Calculated properties

Compound	System	Theory	Remark	Result
bare GaN(10-10)	Ga atom (bonded to 3 C, and to N of the surface) of intact adsorbed GaMe3, coverage 1.01 per nm²	r2SCAN on r2SCAN+rVV10 geometries	at best metastable, as a reacted form is lower	net Bader charge of the gallium atom in the ground state 1.32 e; Bader charge on core-ionised Ga, counting the hole's positive charge 1.58 e; adsorbate's uptake of Bader electrons in response to core ionisation (overstates the charge transfer) 0.24
monoclinic Ga2O3	Si substitutional on Ga complexed with a Mg substitutional on Ga, charge state 0, at two Ga sites coordinated by 6 O at 1.94–2.07 Å and 4 O at 1.84–1.87 Å, respectively	r²SCAN	-	Bader charge of one Ga atom 4.1 Å from the defect center 2.00 e; Bader charge of one Ga atom 4.6 Å from the defect center 2.00 e
zinc-blende GaP	Ga antisite on the P site, charge state -2	r²SCAN	-	Bader charge of one Ga atom 0.0 Å from the defect center -0.09 e; average Bader charge of 4 Ga atoms 2.3 Å from the defect center 0.51 e; average Bader charge of 11 P atoms 3.9 Å from the defect center -0.80 e
clean (110) surface of GaAs	surface Ga atom (bonded to 3 As, and to N of the adsorbate; 0.4 Å below the adsorbate-free surface's top heavy atom) beside intact adsorbed NH3, surface concentration Γ = 0.74 nm⁻²	r2SCAN on r2SCAN+rVV10 geometries	-	net Bader charge of the gallium atom in the ground state 0.84 e; Bader charge on core-ionised Ga, counting the hole's positive charge 0.80 e